{"formula": "rhombohedral Sc5SbTe4", "sg": "R-3m", "xc": "r²SCAN+rVV10", "magnetic moment per atom [μB per atom]": 0.00}
{"formula": "monoclinic CaFe2Cl8", "sg": "C2/c", "xc": "r²SCAN+U+rVV10", "magnetic moment per atom [μB per atom]": 0.00}
{"formula": "rhombohedral TiCo4Ga3", "sg": "R-3m", "xc": "DFT (r2SCAN)", "magnetic moment per atom [μB per atom]": 0.00}
{"formula": "Ho2CdS4", "sg": "Fd-3m", "xc": "r²SCAN+rVV10", "remark": "4f moments left out", "magnetic moment per atom [μB per atom]": 0.00}
{"formula": "tetragonal LiPd6Te", "sg": "I4/mmm", "xc": "DFT (r2SCAN)", "magnetic moment per atom [μB per atom]": 0.00}
{"formula": "monoclinic AlGeO3", "sg": "C2/m", "xc": "DFT (r2SCAN)", "magnetic moment per atom [μB per atom]": 0.00}
{"formula": "monoclinic Na3GeTe3", "sg": "P2_1/c", "xc": "hybrid DFT (HSE06)", "magnetic moment per atom [μB per atom]": 0.00}
{"formula": "tetragonal GdCuSb2", "sg": "P4/nmm", "xc": "DFT (r2SCAN)", "remark": "the magnetic order is undecided", "magnetic moment per atom [μB per atom]": 0.00}
{"formula": "MgIr2", "sg": "P63/mmc", "xc": "DFT-PBEsol", "magnetic moment per atom [μB per atom]": 0.00}
{"formula": "Ti3O", "sg": "P-31c", "xc": "DFT (r2SCAN)", "magnetic moment per atom [μB per atom]": 0.00}
{"formula": "hexagonal ScNiSn", "sg": "P-62m", "xc": "DFT (r2SCAN)", "magnetic moment per atom [μB per atom]": 0.00}
{"formula": "Ti3Co2Ga3", "sg": "P-62m", "xc": "DFT (r2SCAN)", "magnetic moment per atom [μB per atom]": 0.00}
{"formula": "NaBa2ReO6", "sg": "Fm-3m", "xc": "DFT (r2SCAN)", "magnetic moment per atom [μB per atom]": 0.00}
{"formula": "rhombohedral Hf2AuAl3", "sg": "R-3m", "xc": "vdW-DF-cx", "magnetic moment per atom [μB per atom]": 0.00}
{"formula": "monoclinic Tb3GaTe2", "sg": "C2/m", "xc": "DFT (r2SCAN)", "remark": "4f moments left out", "magnetic moment per atom [μB per atom]": 0.00}
{"formula": "Mg4Te3Se", "sg": "P-4m2", "xc": "hybrid DFT (HSE06)", "magnetic moment per atom [μB per atom]": 0.00}